Within PBEsol, BaCeMn2O6 (P4/mmm) is found to have a formation energy from the elements of -2.5 eV/atom.
NbReS$_{3}$Se (#156) was studied in HSE06, where its mean density of states in a window of roughly ±0.2 eV centred on E$_{F}$ equals 0.314 states/eV per atom, its spin polarization near E$_{F}$ equals 1.64 % and its largest single-site spin moment (m$_{max}$) equals 0.637 μ_B.